compound, space group, case, functional, remark, result
monoclinic Cd2Pb8Se3STe6, No. 6, -, r2SCAN, "doubtful: the cells may differ in a second way, such as a distortion that only some of them made, so their differences needn't come from the stated change", mass density 7.012 g/cm³; average nearest-neighbor distance 2.927 angstrom; lattice parameter a 7.546 angstrom; lattice constant b 4.375 angstrom; c lattice constant 21.10 angstrom; conventional unit-cell parameter β 97.29 degrees
orthorhombic Cd4S3Se, No. 26, -, HSE06, -, mass density 4.916 g/cm³; average nearest-neighbor distance 2.563 angstrom; lattice parameter a 8.437 angstrom; lattice constant b 7.300 angstrom; c lattice constant 6.854 angstrom
orthorhombic TiNiSi2, No. 31, -, r2SCAN, -, mass density 5.267 g/cm³; average nearest-neighbor distance 2.404 angstrom; lattice parameter a 3.771 angstrom; lattice constant b 5.491 angstrom; c lattice constant 4.956 angstrom; average of the 10 shortest interatomic distances from the Ti site 2.699 angstrom
KPbTa2O6, Fm-3m, -2% uniaxial strain along [110], r2SCAN, -, mass density 9.027 g/cm³; average nearest-neighbor distance 2.164 angstrom; shortest center-to-vertex distance in the Pb coordination polyhedron 2.790 angstrom; distance from Pb to its farthest first-shell neighbor 2.877 angstrom; ⟨ε⊥⟩ 0.659 %